Q: What does HSE06 on r²SCAN geometries give for a Zn atom (bonded to 4 O at 1.91 to 2.01 Å) in low-density a-InGaZnO₄ (ρ = 4.75 g/cm³) (defect-free, quenched sample 7) (remark: such values missed their lab check; a learned potential made the glass)?
A: The quadrupole coupling C_Q of ⁶⁷Zn is 16.3 MHz.